With r2SCAN, we obtain for SnO<sub>2</sub> (tetragonal, P42/mnm) with 4.17% Sb occupancy of the Sn site (1.1×10²¹ cm⁻³) (regularly spaced neutral dopants, constrained to the pristine r2SCAN cell, no SO coupling) (remark: not checked against measurements) a folding-corrected band slope dE/dk at the Fermi surface relative to the undoped band's of 1.01, a spectral weight retained by the unfolded band at E<sub>F</sub> of 93 %, an antimony admixture in the band at the Fermi energy of 7.2 % and a host band weight on the substitution site before doping (at the Fermi surface) of 2.2 %.